beta-Si3N4 (P63/m), C on Si's site next to Hf on Si's site, charge -3, spin 1/2, about C1 symmetry, nucleus: Si with 4 N at 1.69 to 1.75 Å, 4.06 Å from the atom with the most spin
functional: DD-PBE0 on HSE06 geometries
remark: the isotropic part lacks core polarization
²⁹Si Fermi contact term: -20.8 MHz
anisotropic part b of the silicon-29 hyperfine interaction (where A∥ = a + 2b): -1.31 MHz

a single W adatom on Ta(110) with Pt in a quarter of its top layer
functional: r2SCAN+rVV10
remark: not checked against measurements; the added element's arrangement is assumed
lowest hopping diffusion barrier: 1.768 eV
E<sub>a</sub> for exchange with a surface atom: 1.215 eV

intermediate of Si-Ge bond oxidation by HO<sub>2</sub>⁻ in water, computed on the SiF<sub>3</sub>-Ge(SiH<sub>3</sub>)<sub>3</sub> cluster model of SiGe, 3 further explicit waters, etchant at 1 mol/L, multistep oxidation; at this point: adduct
functional: ωB97M-V/SMD//B3LYP-D4
bond order (Wiberg) of the Si–Ge linkage to the departing fragment: 0.80
IAO charge on the central Si atom: 1.73 e
IAO charge q(Ge) of the leaving atom: -0.38 e
Wiberg bond index of the newly formed Si–O bond: 0.56

rock salt Al0.67Sc0.33N with As on 8.33% of the anion sites, stress-free, one quasi-random Al32Sc16N44As4 cell
functional: r2SCAN+rVV10
remark: this method missed its lab check
energy relative to the wurtzite phase: 242.5 meV per formula unit

N dangling bond (backed by two Ga and one Al) with Se in place of the N near the interface of Al2O3 on Al0.25Ga0.75N(0001), 1.3 Å into the Al0.25Ga0.75N from interface 2, the N face, (000-1), of Al0.25Ga0.75N against Al2O3
functional: r²SCAN
remark: one site in one model; shallow levels aren't counted
charge state stable throughout the band gap of Al<sub>0.25</sub>Ga<sub>0.75</sub>N: 0.00 e

3C-carborundum, substitutional rhodium impurity at the silicon site, 3C polytype, charge -1, spin 1, about Cs symmetry, nucleus: Si with 4 C at 1.87 to 1.90 Å, 3.08 Å from the atom with the most spin, mean of 2 alike
functional: HSE06
remark: the ground state is unsure; the isotropic part lacks core polarization
smallest-magnitude principal value of the ²⁹Si hyperfine tensor: -2.36 MHz
²⁹Si principal hyperfine coupling constant (intermediate in magnitude): -2.70 MHz
²⁹Si HF tensor principal value A<sub>ii</sub> (largest in magnitude): -3.38 MHz

formation of [CeF4(H2O)3]⁻ from [CeF3(H2O)4] and F⁻ in water with release of H2O
functional: PBE0-D3(BJ)/SMD//B3LYP-D4 with 12 explicit outer waters
remark: the same calculation in ωB97M-V/SMD missed its lab check; the method's mean absolute error on like measurements is 3.3 log units
log10 K<sub>assoc</sub> at T = 25 °C: -1.0

gallium mononitride (GaN), substitutional zinc impurity at the gallium site complexed with a substitutional aluminum impurity at the gallium site, charge 0, spin 1/2, about C1 symmetry, nucleus: N with 3 Ga at 1.91 to 1.95 Å and 1 Zn at 1.98 Å, 3.34 Å from the atom with the most spin
functional: HSE06
smallest-magnitude principal value of the ¹⁴N hyperfine tensor: -0.96 MHz
intermediate-magnitude principal value of the ¹⁴N hyperfine tensor: -0.97 MHz
largest-magnitude principal value of the ¹⁴N hyperfine tensor: 7.50 MHz
part of the ¹⁴N hyperfine constant a<sub>iso</sub> due to core-electron spin polarization: -2.79 MHz

amorphous oxide with a metal composition of In:Ga:Zn = 1:3:2, Ga atom (bonded to 4 O at 1.81 to 1.88 Å) (the 2nd highest in coupling of 3 such), defect-free, quenched sample 6
functional: r2SCAN with semicore states
remark: such values missed their lab check; a learned potential made the glass
⁷¹Ga quadrupole coupling constant (C_Q): 16.2 MHz

aqueous [Ce(C4H2O4)(H2O)8]⁺, capped square antiprismatic, doublet, ligand bound by 1 carboxyl O; ligand, in any protonation state: maleate
functional: B3LYP-D4/C-PCM with no outer waters
r(Ce–O_carboxyl): 2.446 Å
r<sub>min</sub>(Ce–O<sub>water</sub>): 2.578 Å
longest Ce–O(aqua) distance: 2.683 Å

cubic ceric oxide, substitutional scandium impurity at the cerium site, net spin 3 μB at charge +2 and 2 μB at charge +1
functional: HSE06
remark: the same atoms are lower as another defect; such energies were too low in their lab check
vertical emission energy for radiative electron capture at charge state +2: 1.57 eV
E<sub>opt</sub> (vertical), hole photoionization to the valence band from charge +2: 2.05 eV

gaseous MoCl4(NMe2), name: tetrachloro(dimethylamido)molybdenum
functional: binary-encounter-Bethe (BEB) theory on Hartree-Fock orbitals with an ωB97M-V threshold
remark: not checked against measurements
total electron-impact ionization cross section Q<sub>ion</sub>(10 eV): 0.0974 Å²
total electron-impact ionization cross section Q<sub>ion</sub>(12 eV): 0.500 Å²
total electron-impact ionization cross section Q<sub>ion</sub>(15 eV): 2.87 Å²

NbC (Fm-3m), in tension along [111], other stresses relaxed
functional: r²SCAN
remark: past the first instability in r2SCAN
σ<sub>true</sub> (tension, ε = 12.5%): 50.4 GPa
σ<sub>true</sub> (tension, ε = 15%): 58.2 GPa
σ<sub>true</sub> (tension, ε = 17.5%): 64.9 GPa
σ<sub>true</sub> (tension, ε = 20%): 70.3 GPa
σ<sub>true</sub> (tension, ε = 22.5%): 74.5 GPa
σ<sub>true</sub> (tension, ε = 25%): 77.5 GPa

HfZrO4 (Pc), S on O's site, on the O site with 2 Hf + 2 Zr neighbours at a mean 2.19 Å, net spin 1 μB at charge +5 and 0 μB at charge +4, in a metastable form at charge +5
functional: r²SCAN
remark: it has rearranged away from the named sites; one charge is never the lowest (negative U); an unsure charge correction; one charge would lose its carrier to a band; a lower structure may be missing; the host itself traps this carrier about as well; this method missed its lab check
transition level (+4/+5) above E<sub>v</sub>: -0.47 eV
transition level (+4/+5) below E<sub>c</sub>: 4.93 eV

InP(110) slab, initially bare, with Br surface coverage of 8.2 atoms per square nanometre, reaction 1/2 Br2(g) → Br(surface), 1.47 nm² cell
functional: RPBE//r2SCAN+rVV10
remark: r2SCAN+rVV10 missed its lab check on metals; a rebuilt layer, which a real surface needn't reach
integral reaction energy at this coverage, averaged from zero coverage: -1.03 eV
average reaction energy from 5.4 per nm² to this coverage: -0.63 eV

alpha-calcium difluoride, Be<sub>i</sub> diffusion, path: the lowest for long-range travel, charge +2
functional: HSE06
remark: a rival form or path lies close; not checked against measurements
ΔV<sub>m</sub> (> 0 if the migration barrier rises under compression): 0.3 Å3
rate of change of the diffusion barrier with equibiaxial tensile strain in the (001) plane, lowest value over orientations: -24 meV/%
maximum ∂E<sub>m</sub>/∂ε<sub>biax</sub> over orientations, (001) plane, tensile strain positive: 9 meV/%
lower limit over orientations of the slope of hopping barrier versus tensile strain, uniaxial loading along [110]: -33 meV/%
maximum strain derivative of the migration barrier over orientations, uniaxial stress along [110] (tensile strain positive): 38 meV/%

boundary diffusion of P in hcp Ru along the (10-11)[1-210] symmetric tilt boundary
functional: RPBE
remark: the same calculation in r2SCAN missed its lab check
segregation energy from the energetically most favorable site in bulk ruthenium (negative if exothermic): -1.06 eV

fluorinated ZnO(10-10) surface of wurtzite, 11.9 F per nm², O atom (in C5HF6O2; bonded to C, and to Zn of the surface) of reacted hexafluoroacetylacetone (enol) (split into C5HF6O2 (on Zn) and H (on O)), coverage 0.75 per nm²
functional: r2SCAN+rVV10
remark: the surface is metastable, as it has a lower form; other products may be lower
length of the O–C bond: 1.26 Å
O(adsorbate)-Zn(surface) bond distance: 2.13 Å
height above the topmost non-hydrogen atom of the adsorbate-free surface: -0.3 Å

amorphous oxide with a metal composition of In:Ga:Zn = 1:3:6, O atom (neighbours Ga at 1.87 Å (which has 3 O), Zn at 1.88 Å (3 O), Zn at 2.10 Å (4 O), Zn at 2.23 Å (4 O); 4.03 Å from the defect) at an O vacancy holding one H (charge 0; as H on metal; the missing O was bonded to 2 Ga and 2 Zn; nearest metals Zn at 2.0 Å, Zn at 2.1 Å, Ga at 2.1 Å, Ga at 2.3 Å and Zn at 3.1 Å)
functional: r²SCAN
remark: not checked against measurements; a learned potential made the glass; this form is never the stable one in HSE06
¹⁷O Fermi contact term: -36.7 MHz
¹⁷O hyperfine tensor eigenvalue closest to zero: -23.8 MHz
¹⁷O hyperfine tensor eigenvalue of second-largest magnitude: -24.0 MHz
¹⁷O hyperfine tensor eigenvalue of greatest magnitude: -62.3 MHz

exit-channel complex of the gas-phase BCl<sub>2</sub>CH<sub>2</sub>CH<sub>3</sub> + Zn(C<sub>2</sub>H<sub>5</sub>)<sub>2</sub> → BCl(CH<sub>2</sub>CH<sub>3</sub>)<sub>2</sub> + Zn(C<sub>2</sub>H<sub>5</sub>)Cl ligand exchange, singlet
functional: PBE0-D3(BJ)//ωB97X-D3(BJ)
remark: not checked against measurements
H<sub>rel</sub> (298 K, separated reactants as zero): -132.5 kJ/mol

gaseous CCl, name: chloromethylidyne radical
functional: binary-encounter-Bethe (BEB) theory on G0W0 levels//ωB97X-D3(BJ)
remark: not checked against measurements
ionization rate constant K<sub>iz</sub> for Maxwellian electrons at T<sub>e</sub> = 2 eV: 1.3e-16 m³/s
ionization rate constant K<sub>iz</sub> for Maxwellian electrons at T<sub>e</sub> = 3 eV: 1e-15 m³/s
ionization rate constant K<sub>iz</sub> for Maxwellian electrons at T<sub>e</sub> = 5 eV: 6.6e-15 m³/s
ionization rate constant K<sub>iz</sub> for Maxwellian electrons at T<sub>e</sub> = 10 eV: 3.5e-14 m³/s

a-InZnO (In:Zn = 2:1), O atom (bonded to 2 In and 2 Zn; 3.57 Å from the defect) at interstitial H (charge -1; as a hydroxyl; nearest metals In at 2.6 Å, In at 2.8 Å, In at 2.8 Å, In at 2.8 Å and In at 3.2 Å)
functional: HSE06 on r2SCAN geometries
remark: such values missed their lab check; a learned potential made the glass; it may ionize in a larger cell; metals trap two of the electrons, and in HSE06 such forms are almost never as stable as charge +1; includes a lasting rearrangement of the glass
NQCC C_Q for ¹⁷O: -2.80 MHz

IrSi (Pnma), Re migration by the vacancy mechanism, on Ir's site, paired with a vacancy of Ir, axes b < a < c
functional: RPBE on r2SCAN geometries
remark: not checked against measurements; activation energies built on it missed their lab check
energy barrier for migration parallel to [010]: 2.70 eV
upper bound on the migration barrier for three-dimensional diffusion: 2.83 eV
energy of the highest solute–vacancy exchange transition state above the lowest-energy solute–vacancy pair: 2.78 eV

α-cristobalite SiO<sub>2</sub>(101) with 4.9 Si-CH<sub>3</sub> per 100 Å², etch step (*O)3Si(CH3) + HF(g) + H2O(g) → (*O)3SiF + CH4(g) + H2O(g) (HF replacing CH3, with H2O as the proton's relay), 1.63 nm² cell
functional: r2SCAN+rVV10
remark: this method missed its lab check on barriers
E(TS) − E(adsorbed reactants): 1.94 eV
TS energy relative to isolated reactants: 1.02 eV
transition-state energy relative to the adsorbed products: 3.14 eV

reaction SiHCl3* → SiHCl2* + Cl* on Si-terminated MnP-type RhSi(011) (axes b < a < c) precovered with 3.8 CH2CHCH2 per nm², 1.58 nm² cell
functional: RPBE//rev-vdW-DF2
remark: the layer has a lower arrangement that the search missed; the layer rearranges into a higher form than its reference, and a lower one may exist; the clean surface's value is doubtful; the saddle is mainly another motion than the bond's breaking; it binds differently on the clean surface; further bonds break past the saddle
TS energy shift, covered minus clean surface, gas-referenced: 0.40 eV

monoclinic HfO2 (P21/c), Nb on Hf's site next to Sc on Hf's site, charge +1, spin 1/2, about C1 symmetry, nucleus: O with 3 Hf at 2.05 to 2.20 Å, 2.61 Å from the atom with the most spin
functional: PBEsol on HSE06 geometries
¹⁷O hyperfine coupling (A<sub>xx</sub> + A<sub>yy</sub> + A<sub>zz</sub>)/3: -9.86 MHz
anisotropic ¹⁷O hyperfine coupling constant b (A∥ = a + 2b): -16.3 MHz
eQV_zz/h at the ¹⁷O nucleus: -1.89 MHz
integrated spin magnetization in the atom's Voronoi volume: 0.105 electrons

tantalum(III) nitride (TaN) (P-62m), iodine interstitial, another low site, I takes a site of N and pushes that atom out, I next to 5 Ta and 5 N, host Ta/N displaced off the lattice sites, 0.41 Å from the nearest ideal N site
functional: r²SCAN
lowest of the three local vibrational mode energies of I (host atoms fixed): 28 meV
I vibrational energy ħω (middle of three modes, frozen host lattice): 30 meV
energy of the highest of the three local vibrational modes of I in a frozen host lattice: 37 meV

an N vacancy with added Cl near the interface of SiO2 on the polar faces of GaN, 1.3 Å into the GaN from interface 1, the Ga face, (0001), of GaN against SiO2
functional: HSE06
remark: one site in one model; the defect moves or rebonds away from this site; not checked against measurements
binding energy E<sub>b</sub> referenced to an isolated Cl atom, positive for a bound state, with the defect charge unchanged at +1: 1.83 eV

cubic In<sub>2</sub>O<sub>3</sub> (Ia-3) doped with 1.9×10²¹ cm⁻³ I (4.17% of the O sites), periodic array of neutral dopants, at the undoped r2SCAN lattice, no spin-orbit coupling
functional: HSE06 on r2SCAN geometries
remark: not checked against measurements
doped-to-undoped band velocity ratio at the Fermi surface, corrected for supercell band folding: 1.01
Bloch character of the unfolded band at the Fermi energy: 88 %
projection of the band onto I atoms at the Fermi surface: 3.4 %
site-projected band weight at the Fermi surface (replaced atom, before doping): 2.0 %

ZrSiO4 (I41/amd), La on Zr's site, charge +1, spin 1, about C1 symmetry, nucleus: Si with 4 O at 1.60 to 1.65 Å, 1.65 Å from the atom with the most spin
functional: PBEsol on HSE06 geometries
remark: the defect's images may have set the spin's place
integrated spin magnetization in the atom's Voronoi volume: -0.005 electrons

B at the Σ5 (001) twist grain boundary in bcc W, 1.0 solute atoms per nm²
functional: RPBE
remark: the same calculation in r2SCAN missed its lab check
most negative segregation energy among the sites, from the most stable site in bulk W (negative = attractive): -4.06 eV

amorphous InGaZnO<sub>4</sub> quenched at 3 K/ps, O atom (neighbours Ga at 1.83 Å (which has 4 O), Ga at 1.84 Å (4 O), In at 2.33 Å (4 O); 3.62 Å from the defect) at an O vacancy (charge 0; the missing O was bonded to 1 In, 1 Ga and 1 Zn; nearest metals Zn at 1.5 Å, In at 1.6 Å, Ga at 2.6 Å, Ga at 3.3 Å and In at 3.7 Å)
functional: HSE06 ΔSCF on r2SCAN geometries
remark: not checked against measurements; a learned potential made the glass
O 1s core-level shift (CLS) from the mean O binding energy in the pristine film: 0.16 eV